Calculated properties

[r2SCAN+rVV10] orthorhombic PbTi2O6 (Pbcn, #60): energy of formation = -2.59 eV/atom
[r2SCAN meta-GGA] trigonal PbPt2O6 (P-31m, #162): energy of formation = -0.73 eV/atom
[an optimally tuned hybrid (PBE-based)] scheelite SrWO4: tuned share of exact exchange at short range = 25.7 %, spread of the Wannier function that it's tuned on = 1.08 Å²
[r2SCAN meta-GGA] orthorhombic CdZn2Te3 (Imm2, #44), (010) slab: surface energy = 0.29 J/m2
[r2SCAN meta-GGA] GdMnAl4 (Cmcm), (010) surface: surface energy = 1.37 J/m2
[r2SCAN meta-GGA] orthorhombic CoAsS (Pca21, #29), (001) slab, non-spin-polarized (remark: may be polar): surface energy = 1.22 J/m2
[DD-RSH-CAM with spin-orbit coupling] CuSbS3 (R-3): calculated excess of the least direct gap over the band gap by DD-RSH-CAM = 0.06 eV
[the study of a defect (r2SCAN, against HSE06's band edges)] tetragonal Ag6SiO4(SO4) (I41/amd, #141), Mg_{i} defect: defect's formation energy in mid-gap, under the growth that favours it = 2.33 eV, interstitial's formation energy in mid-gap, from its element = -3.47 eV